compound & symmetry & system & functional & remark & result & experimental value \\
\hline
Sr2SnI6 & C2/m & - & r2SCAN+D3(BJ) & - & lattice constant a 19.46 Å; lattice constant b 4.678 Å; lattice constant c 8.884 Å; density 4.379 g/cm³; mean distance to the nearest neighbour 3.233 Å; β of the conventional cell 98.27 ° & - \\
RhNiP & P4/nmm & - & HISS & - & theoretical band gap 0.00 eV & - \\
In$_{2}$AlGaS$_{4}$ & C2 & - & DFT-PBEsol & - & volume 23.3 Å³/atom & - \\
Ti4O2PSe & P-6m2 & - & DFT (LDA) & - & density of states within about 0.2 eV of the Fermi level 0.659 states/eV per atom & - \\
CaAg2Te2 & P-3m1 & - & DFT-r2SCAN & without LO-TO splitting & top optical phonon 176 cm-1 & - \\
Cd$_{5}$STe$_{4}$ & R3m & +0.8% uniaxial strain along [1-100] & DFT-r2SCAN & - & energy relative to the unstrained cell 0.267 meV/atom; uniaxial stress, positive in tension 0.325 GPa & - \\
GeSi$_{8}$C & R3m & on the lattice of SnSi8C & DFT-PBEsol & without LO-TO splitting & top optical phonon 691 cm-1 & - \\
PtZn$_{2}$ & P$\bar{3}$m1 & - & DFT-PBEsol & - & lowest optical phonon at the zone centre (negative if imaginary) 82.53 cm⁻¹ & - \\
ZrNiCdAl & P-6m2 & - & PBEsol+DMFT & - & largest lasting moment of a d shell in the paramagnet 0.046 μB; largest instantaneous moment of a d shell 0.992 μB; mass enhancement of the quasiparticles 1.103 & - \\
MgO & Fm-3m & -1% uniaxial strain along [001] & evGW0@r2SCAN & - & theoretical band gap 8.24 eV & unstrained MgO (magnesia, Fm-3m): band gap 7.8 eV \\
ZrGa$_{2}$Al & I$\bar{4}$m2 & - & SevenNet-l3i5 (machine-learned potential) & without LO-TO splitting & top optical phonon 264 cm-1 & - \\
HfRu3B & Pm-3m & - & HISS+SOC & - & lowest optical phonon at the zone centre (negative if imaginary) 137.5 cm⁻¹ & - \\
SbSeCl & C2/m & +2% biaxial strain in the (100) plane & HSE06+D3 & - & volume 28.9 Å³/atom & - \\
AgHg$_{2}$InSe$_{3}$S & Cm & - & PET-OMat-S+D3(BJ) (machine-learned potential) & - & lowest optical phonon at the zone centre (negative if imaginary) 19.47 cm⁻¹ & - \\
Pb$_{3}$Hg$_{2}$S$_{3}$Te$_{2}$ & R3m & - & BEEF-vdW & doubtful: it includes the strain energy of another functional's geometry & energy of formation -0.24 eV/atom & - \\
MgHg4Se5 & R3m & - & DFT-r2SCAN & without LO-TO splitting & top optical phonon 285 cm-1 & - \\